{"compound": "shorted metal-ferroelectric-metal structure of Pca2_1 Hf0.5Zr0.5O2(001) with N-terminated TiN(111) as top and bottom electrodes", "system": "8 cation planes thick, ordered alloy, rock-salt TiN strained to fit the film, abrupt single-domain model, polarization counted from cubic fluorite, with 1/2 O added and 1/2 H added for each outermost cation at its top interface, polarized away from the top interface, at the interface that the polarization points away from", "method": "r2SCAN+rVV10", "remark": "not checked against measurements; an electrode reconstructed; the film reconstructed here", "number of contacts per unit area between film H and electrode N atoms [per nm²]": 2.5, "shortest distance from a film hydrogen atom to an electrode nitrogen atom [Å]": 1.04, "average contact length d_avg from hydrogen in the film to nitrogen in the electrode [Å]": 1.04, "number of contacts per unit area between film O and electrode Ti atoms [per nm²]": 18.9, "shortest distance from a film oxygen atom to an electrode titanium atom [Å]": 1.84, "average contact length d_avg from oxygen in the film to titanium in the electrode [Å]": 2.07}